DFT (r2SCAN) gives grain-boundary Ta in fcc Rh, S11 (113)[1-10] symmetric tilt boundary (on the Rh site under the strongest compression, 1 solute/0.84 nm²) (remark: this method missed its lab check) a segregation energy from a substitutional site in bulk Rh (negative if bound) of 0.04 eV. DFT (r2SCAN) predicts that Cl at the coincidence interface of Rh(111) with β-Si3N4(0001) (one solute atom per 1.56 nm², matched at 25:3 surface cells, rotated by 30°, Si3N4 strained by 2% and 2%) (remark: not checked against measurements; an idealized interface, with no sites tried inside the Si3N4) has a segregation energy from a substitutional site in bulk Rh (negative if bound) (most stable site) of -2.34 eV. DFT (r2SCAN) predicts that Sn segregant at the Al-terminated Rh(111)/α-Al2O3(0001) coincidence interface (on the highest-compression Rh site, 1 solute per 0.75 nm², 3:1 surface-cell ratio, 30° in-plane rotation, Al2O3 under -2.2% and -2.2% strain) (remark: not checked against measurements; an idealized interface, with no sites tried inside the Al2O3; the cell's two interfaces act on each other across the thin layer; a lower structure may exist; a lower, rearranged form isn't counted; the host has moments that may be an artifact) has a segregation energy from a substitutional site in bulk Rh (negative if bound) of -0.08 eV. RPBE predicts that S at the coincidence interface of Rh(111) with Ta-terminated WC-type TaN(0001) (one solute atom per 1.00 nm², matched at 16:13 surface cells, rotated by 13.9°, TaN strained by 1.5% and 1.5%) (remark: not checked against measurements; an idealized interface, with no sites tried inside the TaN) has a segregation energy from a substitutional site in bulk Rh (negative if bound) (most stable site) of -0.58 eV. DFT (r2SCAN) gives F at the coincidence-lattice interface between Rh(111) and Si-terminated 3C-SiC(111) (Rh-site substitutional solute 0.9 Å off the interface plane, 1 solute per 0.75 nm², 4:3 surface-cell ratio, 30° in-plane rotation, SiC under 0.7% and 0.7% strain) (remark: not checked against measurements; an idealized interface, with no sites tried inside the SiC) a segregation energy from a substitutional site in bulk Rh (negative if bound) of -0.74 eV. DFT (r2SCAN) gives Mo at the coincidence interface of Rh(111) with Ti-terminated TiN(111) (one solute atom per 1.00 nm², matched at 16:13 surface cells, rotated by 13.9°, TiN strained by -0.4% and -0.4%) (remark: not checked against measurements; an idealized interface, with no sites tried inside the TiN) a segregation energy from a substitutional site in bulk Rh (negative if bound) (most stable site) of 0.23 eV. DFT (r2SCAN) predicts that Mg at the coincidence interface of Rh(111) with O-terminated α-quartz SiO2(0001) (substituting for Rh 0.5 Å from the interface plane, towards the SiO2, one solute atom per 0.81 nm², matched at 13:4 surface cells, rotated by 13.9°, SiO2 strained by -1.5% and -1.5%) (remark: not checked against measurements; an idealized interface, with no sites tried inside the SiO2; a lower, rearranged form isn't counted; the solute relaxes over 1 Å off that site) has a segregation energy from a substitutional site in bulk Rh (negative if bound) of -2.26 eV. RPBE gives S segregated to the coincidence interface between Rh(111) and Ti(0001) (1 solute per 1.00 nm², 16:13 surface unit cell match, twist angle 13.9°, Ti strain 1.6% and 1.6%) (remark: not checked against measurements; an idealized interface, with no sites tried inside the Ti; a lower, rearranged form isn't counted) a segregation energy from a substitutional site in bulk Rh (negative if bound) (most stable site) of -1.08 eV.